First-principles data

formula; case; theory; remark; result
Cl_O in amorphous In-Ga-Zn-O (In:Ga:Zn = 10:1:1); relative to half a molecule each of Cl₂ and O₂, electron chemical potential at the CBM, O site originally bonded to In at 2.01, 2.12 and 2.14 Å; HSE06 (relaxed in HSE06); "a learned potential made the glass; not checked against measurements; one site in one model"; "energy required to form the defect in charge state +1 1.23 eV; energy required to form the defect in charge state -1 2.75 eV"
F on O's site in amorphous In-Ga-Zn oxide (In:Ga:Zn = 2:1:1); at an O site originally bonded to In at 2.02 Å, In at 2.06 Å, In at 2.12 Å, Fermi level at the conduction band minimum, against ½F2 and ½O2; HISS; "a learned potential made the glass; not checked against measurements; one site in one model; the ion has left its site, so it's more like an interstitial near a neutral vacancy"; energy required to form the defect in charge state -1 -0.36 eV
atomic N adsorbed on Si-terminated ZrSi2(021) (axes c < a < b); -; r2SCAN+rVV10//rev-vdW-DF2; the same calculation in rev-vdW-DF2 missed its lab check; ΔE_form (ref. NH₃(g) and H₂(g)) -0.27 eV
CHCHCHCHCHCH on Ni(111); -; rev-vdW-DF2; this method missed its lab check; ΔE_form (ref. CH₄(g) and H₂(g)) 5.45 eV
Cp adsorbed on Al/Ni-terminated NiAl(110) precovered with 2.4 Ni(Cp) per nm²; 1.64 nm² cell; rev-vdW-DF2; this method missed its lab check on clean surfaces; ΔE_form (ref. CH₄(g) and H₂(g)) 5.89 eV
TiF(ads) on Ti₅Si₃(0001) with Si/Ti termination; -; rev-vdW-DF2; this method missed its lab check; formation energy E_f with respect to solid titanium and gaseous HF and H₂ -2.31 eV
MoO(PhEt) adsorbed on Mo(321); PhEt: ethylbenzene; optB88-vdW//rev-vdW-DF2; the same calculation in rev-vdW-DF2 missed its lab check; formation energy relative to Mo(s), CH₄(g), H₂O(g) and H₂(g) 3.37 eV
CCHC on Rh(111) with 4.0 preadsorbed CO per nm²; slab cell with a surface area of 1.01 nm²; rev-vdW-DF2; this method missed its lab check on clean surfaces; "ΔE_form (ref. CH₄(g) and H₂(g)) 3.93 eV; change in adsorption energy relative to the clean surface (positive = weaker binding) 0.08 eV"
atomic Ir adsorbed on Ir(211); -; r2SCAN+rVV10//rev-vdW-DF2; the same calculation in rev-vdW-DF2 missed its lab check; E_f vs. bulk Ir 0.51 eV
TaNBr₄* on the N-terminated ε-TaN(101̄1) surface; -; r2SCAN+rVV10//rev-vdW-DF2; "the same calculation in rev-vdW-DF2 missed its lab check; some starts fell apart, so it may be short-lived"; formation energy relative to Ta(s), HBr(g), NH₃(g) and H₂(g) -9.38 eV
substitutional nitrogen impurity (N_O) in amorphous InGaZnO₄ prepared by melt quenching at 270 K/ps; nearest neighbors of the original O atom: Ga (1.87 Å), Zn (2.03 Å), Zn (2.05 Å), In (2.26 Å), E_F = E_C, vs. ½N₂ and ½O₂; DFT-HSE06; "a learned potential made the glass; not checked against measurements, and a related check on crystals missed; one site in one model"; "energy required to form the defect in charge state +1 5.52 eV; energy required to form the defect in charge state -1 3.31 eV"
F on O's site in amorphous Ga-Zn oxide (Ga:Zn = 1:2); at an O site originally bonded to Zn at 1.95 Å, Zn at 1.97 Å, Zn at 2.00 Å, Zn at 2.02 Å, Fermi level at the conduction band minimum, against ½F2 and ½O2; DFT-HSE06; "a learned potential made the glass; not checked against measurements; one site in one model"; energy required to form the defect in charge state +1 -0.67 eV